BLYP run on Hg2SSe in P4/mmm (remark: doubtful: it includes the strain energy of another functional's geometry) finished: relative energy vs. the Amm2 polymorph = -73.68 meV per atom
SevenNet-0 (machine-learned potential) run on ordered KTa0.5Nb0.5O3 in Fm-3m finished: relative energy vs. the Amm2 polymorph = 3.11 meV per atom
r2SCAN run on NaLaZr2O6 in Fm-3m (remark: doubtful: it includes the strain energy of another functional's geometry) finished: relative energy vs. the Amm2 polymorph = 97.99 meV per atom
PBE run on ordered PbZr0.5Ti0.5O3 in P4mm (remark: doubtful: it includes the strain energy of another functional's geometry) finished: relative energy vs. the Amm2 polymorph = -14.18 meV per atom
r2SCAN run on BaSrZr2O6 in P4/mmm (remark: doubtful: it includes the strain energy of another functional's geometry) finished: relative energy vs. the Amm2 polymorph = -0.14 meV per atom
PBE run on ordered SrZr0.5Ti0.5O3 in I4/m finished: relative energy vs. the Amm2 polymorph = -18.09 meV per atom
GFN1-xTB (tight binding) run on ordered Si0.5Sn0.5 in P63mc finished: relative energy vs. the Amm2 polymorph = 454.1 meV per atom
SevenNet-l3i5 (machine-learned potential) run on ordered SrZr0.5Hf0.5O3 in Cm finished: relative energy vs. the Amm2 polymorph = 0.00 meV per atom
r2SCAN run on cesium metaniobate in R3m (remark: doubtful: it includes the strain energy of another functional's geometry) finished: relative energy vs. the Amm2 polymorph = 41.50 meV per atom
PBEsol+U run on KLaTi2O6 in Fm-3m (remark: doubtful: it includes the strain energy of another functional's geometry) finished: relative energy vs. the Amm2 polymorph = 56.54 meV per atom
PBE run on NaYZr2O6 in Amm2, started as Cm finished: relative energy vs. the Amm2 polymorph = 0.00 meV per atom
WC run on tetragonal perovskite barium titanium oxide finished: relative energy vs. the Amm2 polymorph = 0.72 meV per atom